| formula | space group | case | theory | remark | result |
|---|---|---|---|---|---|
| Au6CuAgSn6 | R3 | - | DFT-r2SCAN | - | electronic DOS in a window of about ±0.4 eV centered on the Fermi energy 0.337 states/eV per atom; E_mix (ref. Au3AgSn3 and Au3CuSn3, both R-3) 0.825 meV atom⁻¹ |
| ZrMo2B4 | C2/m | W replacing Mo (W(Mo)), 1-in-10 replacement | rev-vdW-DF2 | - | electronic DOS in a window of about ±0.4 eV centered on the Fermi energy 0.363 states/eV per atom |
| TiMo3Se5Te3 | P1 | neutral Mo vacancy (V(Mo)) (site 1 of 3), 24-site supercell | MS-PBEl | - | electronic DOS in a window of about ±0.4 eV centered on the Fermi energy 0.630 states/eV per atom |
| Re2WNi12 | I4/m | - | r2SCAN-L | - | electronic DOS in a window of about ±0.4 eV centered on the Fermi energy 0.940 states/eV per atom |
| Sc2Si3 | Fdd2 | Ta replacing Sc (Ta(Sc)), 1-in-12 replacement | DFT-r2SCAN | - | electronic DOS in a window of about ±0.4 eV centered on the Fermi energy 0.357 states/eV per atom |
| TiMn3 | P3m1 | neutral Mn-on-Ti antisite defect (Mn(Ti)) (next to 12 Mn and 4 Ti), 36-site supercell | vdW-DF2 | - | electronic DOS in a window of about ±0.4 eV centered on the Fermi energy 1.377 states/eV per atom; spin polarization P close to the Fermi level -2.27 %; net μ_spin per cell 9.617 μ_B; highest spin moment of any atom 2.315 μ_B |
| Mo4Cr3 | Cmmm | Pb substituting for Mo (14-fold site), 1 in 16 | OFR2 | - | electronic DOS in a window of about ±0.4 eV centered on the Fermi energy 0.938 states/eV per atom |
| Hf2V2C3N | C2/m | - | r2SCAN+SOC | - | electronic DOS in a window of about ±0.4 eV centered on the Fermi energy 0.357 states/eV per atom |
| Cu9Zn2Ge | P4/mmm | neutral interstitial B (B(i)), 48-site supercell | DFT-HSE06 | - | electronic DOS in a window of about ±0.4 eV centered on the Fermi energy 0.196 states/eV per atom |
| Ti3MoSi4 | Cmc21 | - | DFT-PBEsol | - | electronic DOS in a window of about ±0.4 eV centered on the Fermi energy 0.586 states/eV per atom |
| BaCaTa2O6 | P4/mmm | neutral F interstitial, 30-atom cell | r2SCAN+rVV10 | - | electronic DOS in a window of about ±0.4 eV centered on the Fermi energy 0.224 states/eV per atom |
| PuNiGa | P31m | Ca substituting for Pu, 1 in 9 | DFT-PBEsol | not the ground state | electronic DOS in a window of about ±0.4 eV centered on the Fermi energy 2.032 states/eV per atom; spin polarization P close to the Fermi level 70.94 %; net μ_spin per cell 39.88 μ_B; highest spin moment of any atom 4.589 μ_B |
| Ca2PtAl3 | P63/mmc | neutral Al vacancy, 36-atom cell | MS-PBEl | - | electronic DOS in a window of about ±0.4 eV centered on the Fermi energy 0.374 states/eV per atom |
| dicobalt germanide | P4/nmm | In replacing Ge (In(Ge)), 1-in-8 replacement | DFT-HSE06 | - | electronic DOS in a window of about ±0.4 eV centered on the Fermi energy 0.277 states/eV per atom; spin polarization P close to the Fermi level 11.45 %; net μ_spin per cell 28.58 μ_B; highest spin moment of any atom 2.098 μ_B |
| TaPtS2Se2 | P3m1 | Nb replacing Ta (Nb(Ta)), 1-in-4 replacement | rVV10 | - | electronic DOS in a window of about ±0.4 eV centered on the Fermi energy 0.346 states/eV per atom |
| Hf2Ge | I4/mcm | Pb replacing Ge (Pb(Ge)), 1-in-8 replacement | DFT-r2SCAN | - | electronic DOS in a window of about ±0.4 eV centered on the Fermi energy 0.384 states/eV per atom |